DFT results

Crystal  Space group  Case  Functional  Remark  Result
amorphous indium gallium zinc oxide with an atomic ratio of In:Ga:Zn = 1:1:2  -  Zn atom (bonded to 3 O; 2.45 Å from the defect) at interstitial H (charge -1; as a hydroxyl; nearest metals Ga at 2.3 Å, Zn at 2.4 Å, Zn at 2.5 Å, Ga at 2.6 Å and In at 2.8 Å)  DFT (r2SCAN)  such values missed their lab check; a learned potential made the glass; metals trap two of the electrons, and in HSE06 such forms are almost never as stable as charge +1; includes a lasting rearrangement of the glass  nuclear quadrupole coupling constant C_Q of ⁶⁷Zn 52.2 MHz; EFG tensor asymmetry 0.87
aqueous scission of the germanium–oxygen bond in GeCl(OH)<sub>2</sub>-OGeH<sub>3</sub> (a molecular model for GeO<sub>2</sub>) by HF in the presence of H<sub>3</sub>O⁺  -  3 extra explicit H2O, [preassociated etchant] = 1 M, associative mechanism  PBE0-D3(BJ)/SMD//B3LYP-D4  this method missed its lab check  effective activation Gibbs energy at 25 °C (maximum rise above the lowest preceding minimum, reactants included) 41.3 kJ/mol; log10 k (Eyring, per bond, k in s⁻¹, 25 °C, 1 M preassociated etchant) 5.6
Hf<sub>5</sub>Pd<sub>9</sub>P<sub>7</sub>  Amm2  r2SCAN-relaxed structure, a < c < b  LAK  -  G/A (ballistic) across (001) 0.148 ×10¹⁵ S/m²; G/A (ballistic) across (100) 0.152 ×10¹⁵ S/m²; G/A (ballistic) across (010) 0.0900 ×10¹⁵ S/m²; G/A (ballistic) across (110) 0.151 ×10¹⁵ S/m²; G/A (ballistic) across (101) 0.166 ×10¹⁵ S/m²; G/A (ballistic) across (011) 0.147 ×10¹⁵ S/m²
ZrO<sub>2</sub>:Gd,Ga (P21/c monoclinic), Gd on 6.25% and Ga on 6.25% of cation sites, compensating vacancies on 3.12% of O sites  -  zero external stress, random alloy modelled by one Zr<sub>28</sub>Gd<sub>2</sub>Ga<sub>2</sub>O<sub>62</sub> SQS  r²SCAN+rVV10  not checked against measurements  average high-frequency dielectric constant ε<sub>∞</sub> 4.74
amorphous SiO<sub>2</sub> surface bearing 4.1 OH groups per nm²  -  reaction O-H* + Hf(NMe2)4 → O-Hf(NMe2)3* + HNMe2 (Hf(NMe2)4 = tetrakis(dimethylamido)hafnium) at a full inhibitor layer of butyl(dimethylamino)dimethylsilane (bound by SiMe2(nBu)(NMe2) + H* → SiC6H15* + C2H7N; 2.1 per nm²), A = 1.45 nm², P = 10 Pa  transition-state theory on HSE06-D3(BJ)//r²SCAN+rVV10  not checked against measurements; from a constrained structure, not a true saddle; one patch of a glass that a learned potential made; the slab has a lower form; the true top may be higher; with estimated vibrations  activation energy for reaction out of the adsorbed state from the Arrhenius equation at 250 °C 1.17 eV; decadic logarithm of the rate coefficient in s⁻¹ for reaction out of the adsorbed state at 250 °C -1.4; log10 of the rate constant of the reverse reaction in s⁻¹ at 250 °C 1.4; lg of the reactive collision probability at the surface at 250 °C -12.8
initially unpassivated ruthenium (0001) surface with oxygen adsorbed to an areal density of 11.9 atoms/nm²  -  0.76 nm² surface cell  RPBE//r²SCAN+rVV10  r2SCAN+rVV10 missed its lab check on level shifts  E<sub>vac</sub> − E<sub>F</sub> 5.95 eV; work function shift with respect to the unmodified surface 1.15 eV
amorphous Al2O3 with 7.2 OH per nm²  -  surface Al atom (bonded to 4 O, and to C of the adsorbate; 1.6 Å below the adsorbate-free surface's top heavy atom) beside intact adsorbed MgCp2, coverage 0.90 per nm²  r²SCAN ΔSCF on r²SCAN+rVV10 geometries  its lab check passed, but had no case like this; one small patch, and a learned potential made the glass; the surface is metastable, as it has a lower form; partly dissociated, with a bond stretched by over 18%; a bond of the surface opens  binding energy offset of the aluminum 2p3/2 photoemission peak from the substrate's own peak 0.12 eV; initial-state contribution to the Al 2p3/2 core-level shift relative to the substrate peak 0.40 eV; core-hole screening contribution to the Al 2p3/2 BE shift relative to the substrate signal -0.28 eV
diamond cubic elemental silicon  -  substitutional Co dopant (Co<sub>Si</sub>), q = +1  hybrid DFT (HSE06)  from a small supercell, whose images affect the defect strongly  Co self-force constant (same in all directions) 12.7 eV/Å²
the reaction CH2C(C)CH2* + O* → CH2C(C)CH* + OH* on Mo(111)  -  -  harmonic transition-state theory on rev-vdW-DF2  this method missed its lab check on barriers  base-10 logarithm of the per-site forward rate constant in s⁻¹ at 200 °C and unit coverages 4.2; base-10 logarithm of the per-site forward rate constant in s⁻¹ at 300 °C and unit coverages 5.7; base-10 logarithm of the per-site forward rate constant in s⁻¹ at 400 °C and unit coverages 6.8; log10 k<sub>b</sub> (s⁻¹ per site, unit coverages) at 300 °C 6.8
gas-phase reaction Zr(vinyl)(OMe)3 → Zr(OMe)3 + vinyl  -  -  PBE0-D3(BJ)  not checked against measurements  bond dissociation enthalpy (BDE) at 298 K 321.5 kJ/mol; entropy of reaction at 298 K and 1 bar 178 J/(mol K)
WSi<sub>2</sub> (tungsten silicide)  -  [1-10] step on the (110) surface, C11b structure, unreconstructed, one layer high, from the vicinal (3 3 -2) surface with terraces 11.7 Å wide, third lowest-energy edge termination in PBEsol at midway chemical potentials, whose least coordinated atom is W with 5 neighbours, with 1 fewer Si atom per period than the crystal and its terraces would have, for the W atom with 9 neighbours within 3.13 Å  DFT (PBEsol)  -  displacement Δz from the ideal bulk site along the outward normal of the vicinal surface -0.03 Å; mean signed deviation of bond lengths from their bulk values -0.1 %; ε<sub>d</sub> − E<sub>F</sub> (occupied states only) -2.68 eV
dissociative electron ionisation of an isolated ZrF<sub>4</sub> molecule giving neutral ZrF<sub>3</sub>, F⁺ and 2 outgoing electrons  -  -  B2GP-PLYP-D3(BJ)//ωB97X-D3(BJ)  not checked against measurements  thermochemical onset at 0 K 24.08 eV
Zr5Sb3As  P63/mcm  r2SCAN structure  LAK + Boltzmann transport with a constant mean free path  the same calculation in r2SCAN missed its lab check; a component's sign depends on the scattering that is assumed  ordinary low-field Hall coefficient R<sub>H</sub> for B ∥ a at 295 K (negative for electrons) -5.06 ×10⁻¹⁰ m³/C; low-field ordinary R<sub>H</sub> (295 K, H ∥ c) 1.79 ×10⁻¹⁰ m³/C; ordinary R<sub>H</sub> at 295 K (low-field limit, directional average, negative if electron-like) -2.77 ×10⁻¹⁰ m³/C
bare W(110)  -  reaction Ta(NtBu)(NMe2)3 → Ta(NtBu)(NMe2)2* + NMe2* (Ta(NtBu)(NMe2)3 = (tert-butylimido)tris(dimethylamido)tantalum) at a full inhibitor layer of butanethiol (bound by BuSH → C4H9* + S* + ½ H2; 2.7 per nm²), 1.48 nm² cell, gas at 10 Pa  transition-state theory on rev-vdW-DF2//r²SCAN+rVV10  not checked against measurements; the inhibitors move aside, over an unknown barrier; the product can fall back, so it assumes a further step that takes 1 s; with estimated vibrations  log10 of the site-normalised net rate (s⁻¹) at 150 °C, parallel reactions not considered -14.9; log10 of the site-normalised net rate (s⁻¹) at 250 °C, parallel reactions not considered -15.7; log10 of the site-normalised net rate (s⁻¹) at 350 °C, parallel reactions not considered -16.2
sinoite (disilicon dinitride oxide)  -  Ti incorporated on the Si sublattice (Ti<sub>Si</sub>), charge -2, spin 1, about C1 symmetry, nucleus: Si with 1 O at 1.64 Å and 3 N at 1.64 to 1.75 Å, 3.01 Å from the atom with the most spin  PBEsol on HSE06 geometries  this charge is never the stable one; the ground state is unsure  spin density integrated over the atom's Voronoi cell 0.017 electrons
dissociative electron attachment to gas-phase Ir(NO) giving NO⁻ and Ir  -  -  CCSD(T)//ωB97X-D3(BJ)  not checked against measurements; some of this molecule's thresholds have a large triples correction; includes a large, rough spin-orbit shift  thermochemical onset at 0 K 2.91 eV